Calculated properties

When SiH2I on the Si-terminated (10-12) surface of TaSi2 precovered with 15.7 F/nm² (A = 1.53 nm²) is calculated with rev-vdW-DF2 (remark: the surface itself rearranges; the layer rearranges into a lower form than its reference; the layer has a lower arrangement that the search missed; the search may have missed a lower arrangement of the layer; may include a further rebuilding of the surface), the shortest bond from adsorbate Si to surface Si is 2.44 Å, the longest Si-H bond length within the adsorbate is 1.49 Å and the Si-I bond length within the adsorbate is 2.45 Å.
We ran rev-vdW-DF2 on SiH3 on tetragonal MoSi2(112), Si-terminated, precovered with CO (9.7 nm⁻²) (A = 1.24 nm²) (remark: the surface itself rearranges; the layer rearranges into a lower form than its reference; an adsorbed state may be short-lived; the layer has a lower arrangement that the search missed; may include a further rebuilding of the surface) and found that its shortest bond from adsorbate Si to surface Si is 2.40 Å and its longest Si-H bond length within the adsorbate is 1.49 Å.